Simulation summary

- amorphous 1:4:1 indium-gallium-zinc oxide, Ga atom (bonded to 4 O; 2.28 Å from the defect) at an O vacancy (charge +2; the missing O was bonded to 3 Ga; nearest metals Ga at 1.7 Å, Ga at 2.3 Å, Ga at 2.3 Å, Ga at 3.4 Å and Ga at 3.6 Å): r2SCAN meta-GGA (remark: not checked against measurements; a learned potential made the glass; without the cell's charged background, about 0.2 eV higher per unit of positive charge; with the core hole its sign may differ) initial-state Ga 1s binding-energy shift (relative to its element's mean in the defect-free film) 0.17 eV, initial-state Ga 1s binding-energy shift (relative to the same atom without the defect) 0.16 eV
- amorphous 3:1:2 indium-gallium-zinc oxide, Ga atom (bonded to 4 O; 3.58 Å from the defect) at an O vacancy with one H 2.0 Å away (charge -1; as H on metal; the missing O was bonded to 3 In; the metals nearest to the vacant site are In at 1.7 Å, In at 1.7 Å, In at 2.2 Å, Ga at 3.6 Å and Ga at 3.6 Å): r2SCAN meta-GGA (remark: not checked against measurements; a learned potential made the glass; metals trap two of the electrons, and in HSE06 such forms are almost never as stable as charge +1; without the cell's charged background, about 0.2 eV higher per unit of positive charge; with the core hole its sign may differ) initial-state Ga 1s binding-energy shift (relative to its element's mean in the defect-free film) -0.05 eV, initial-state Ga 1s binding-energy shift (relative to the same atom without the defect) 0.00 eV
- amorphous Ga-Zn mixed oxide with a molar Ga-to-Zn ratio of 1:1, Ga atom (with a share of the trapped electrons; neighbours O at 1.94, 1.95, 2.03 and 2.05 Å; nearest metal Ga at 2.47 Å; 2.64 Å from the defect) at interstitial H (charge -1; as a hydroxyl; nearest metals Zn at 2.4 Å, Zn at 2.5 Å, Ga at 2.6 Å, Zn at 2.7 Å and Ga at 2.9 Å): r2SCAN meta-GGA (remark: not checked against measurements; a learned potential made the glass; metals trap two of the electrons; without the cell's charged background, about 0.2 eV higher per unit of positive charge; with the core hole its sign may differ) initial-state Ga 1s binding-energy shift (relative to its element's mean in the defect-free film) 0.01 eV, initial-state Ga 1s binding-energy shift (relative to the same atom without the defect) -0.10 eV
- amorphous 2:3:1 indium-gallium-zinc oxide, Ga atom (bonded to 4 O; 3.36 Å from the defect) at an O vacancy (charge +2; the missing O was bonded to 1 In and 2 Ga; nearest metals Ga at 2.4 Å, In at 2.5 Å, Ga at 3.4 Å, In at 3.4 Å and Ga at 3.4 Å): r2SCAN meta-GGA (remark: not checked against measurements; a learned potential made the glass; includes a lasting rearrangement of the glass; without the cell's charged background, about 0.2 eV higher per unit of positive charge; with the core hole its sign may differ) initial-state Ga 1s binding-energy shift (relative to its element's mean in the defect-free film) -0.11 eV, initial-state Ga 1s binding-energy shift (relative to the same atom without the defect) -0.07 eV
- amorphous In-Ga mixed oxide with a molar In-to-Ga ratio of 1:5, Ga atom (bonded to 4 O; 3.79 Å from the defect) at interstitial H (charge -1; as H on metal; nearest metals Ga at 1.5 Å, Ga at 3.0 Å, Ga at 3.0 Å, Ga at 3.2 Å and Ga at 3.3 Å): r2SCAN meta-GGA (remark: not checked against measurements; a learned potential made the glass; usually not the lowest form at this charge; without the cell's charged background, about 0.2 eV higher per unit of positive charge; with the core hole its sign may differ) initial-state Ga 1s binding-energy shift (relative to its element's mean in the defect-free film) -0.15 eV, initial-state Ga 1s binding-energy shift (relative to the same atom without the defect) -0.02 eV
- amorphous 4:2:3 indium-gallium-zinc oxide, Ga atom (with a share of the trapped electrons; neighbours O at 1.84, 1.90 and 2.02 Å; nearest metal Zn at 2.50 Å; 1.49 Å from the defect) at an O vacancy (charge 0; the missing O was bonded to 1 In, 1 Ga and 2 Zn; nearest metals Ga at 1.5 Å, Zn at 1.7 Å, Zn at 2.1 Å, In at 2.4 Å and Zn at 3.4 Å): r2SCAN meta-GGA (remark: not checked against measurements; a learned potential made the glass; with the core hole its sign may differ) initial-state Ga 1s binding-energy shift (relative to its element's mean in the defect-free film) 0.13 eV, initial-state Ga 1s binding-energy shift (relative to the same atom without the defect) 0.17 eV
- amorphous In-Ga mixed oxide with a molar In-to-Ga ratio of 3:1, Ga atom (bonded to 5 O; 3.72 Å from the defect) at an O vacancy (charge +2; the missing O was bonded to 3 In and 1 Ga; nearest metals In at 2.0 Å, In at 2.0 Å, Ga at 2.2 Å, In at 2.6 Å and Ga at 3.7 Å): r2SCAN meta-GGA (remark: not checked against measurements; a learned potential made the glass; without the cell's charged background, about 0.2 eV higher per unit of positive charge; with the core hole its sign may differ) initial-state Ga 1s binding-energy shift (relative to its element's mean in the defect-free film) -0.40 eV, initial-state Ga 1s binding-energy shift (relative to the same atom without the defect) -0.05 eV
- amorphous Ga-Zn oxide (Ga:Zn = 2:1), Ga atom (bonded to 4 O; 2.24 Å from the defect) at an O vacancy holding two H (charge 0; as two H on metals; the missing O was bonded to 2 Ga and 2 Zn; nearest metals Ga at 2.2 Å, Ga at 2.4 Å, Zn at 2.5 Å, Zn at 2.6 Å and Ga at 3.6 Å): r2SCAN meta-GGA (remark: not checked against measurements; a learned potential made the glass; with the core hole its sign may differ) initial-state Ga 1s binding-energy shift (relative to its element's mean in the defect-free film) -0.11 eV, initial-state Ga 1s binding-energy shift (relative to the same atom without the defect) 0.07 eV
- amorphous In-Ga-Zn oxide (In:Ga:Zn = 5:1:6), Ga atom (bonded to 5 O; to 4 O without the defect; 3.27 Å from the defect) at an O vacancy (charge +2; the missing O was bonded to 4 Zn; nearest metals Zn at 2.0 Å, Zn at 2.1 Å, Zn at 2.1 Å, Zn at 2.3 Å and Ga at 3.3 Å): r2SCAN meta-GGA (remark: not checked against measurements; a learned potential made the glass; without the cell's charged background, about 0.2 eV higher per unit of positive charge; with the core hole its sign may differ) initial-state Ga 1s binding-energy shift (relative to its element's mean in the defect-free film) -0.18 eV, initial-state Ga 1s binding-energy shift (relative to the same atom without the defect) 0.00 eV
- amorphous 3:1:1 indium-gallium-zinc oxide, Ga atom (neighbours O at 1.86, 1.96, 1.97 and 2.31 Å; H at 1.55 Å; nearest metal Zn at 2.84 Å; 1.55 Å from the defect) at an O vacancy holding two H (charge 0; as two H on metals; the missing O was bonded to 1 In and 2 Ga; nearest metals Ga at 2.0 Å, Ga at 2.2 Å, In at 2.7 Å, In at 3.4 Å and In at 3.6 Å): r2SCAN meta-GGA (remark: not checked against measurements; a learned potential made the glass; with the core hole its sign may differ) initial-state Ga 1s binding-energy shift (relative to its element's mean in the defect-free film) 0.05 eV, initial-state Ga 1s binding-energy shift (relative to the same atom without the defect) 0.32 eV
- amorphous 1:3:2 indium-gallium-zinc oxide, Ga atom (neighbours O at 1.85, 1.87, 1.92 and 1.97 Å; H at 1.75 Å; nearest metal Zn at 2.86 Å; 1.75 Å from the defect) at interstitial H (charge -1; as H on metal; nearest metals Ga at 1.8 Å, Zn at 1.8 Å, Zn at 2.8 Å, In at 2.9 Å and Ga at 3.1 Å): r2SCAN meta-GGA (remark: not checked against measurements; a learned potential made the glass; usually not the lowest form at this charge; without the cell's charged background, about 0.2 eV higher per unit of positive charge; with the core hole its sign may differ) initial-state Ga 1s binding-energy shift (relative to its element's mean in the defect-free film) -0.28 eV, initial-state Ga 1s binding-energy shift (relative to the same atom without the defect) -0.09 eV
- amorphous 1:3:6 indium-gallium-zinc oxide, Ga atom (bonded to 4 O; 3.97 Å from the defect) at an O vacancy with one H 2.9 Å away (charge -1; as H on metal; the missing O was bonded to 1 Ga and 2 Zn; the metals nearest to the vacant site are Ga at 1.5 Å, Zn at 1.7 Å, Zn at 1.8 Å, Zn at 2.7 Å and Ga at 3.3 Å): r2SCAN meta-GGA (remark: not checked against measurements; a learned potential made the glass; metals trap two of the electrons, and in HSE06 such forms are almost never as stable as charge +1; without the cell's charged background, about 0.2 eV higher per unit of positive charge; with the core hole its sign may differ) initial-state Ga 1s binding-energy shift (relative to its element's mean in the defect-free film) 0.24 eV, initial-state Ga 1s binding-energy shift (relative to the same atom without the defect) -0.13 eV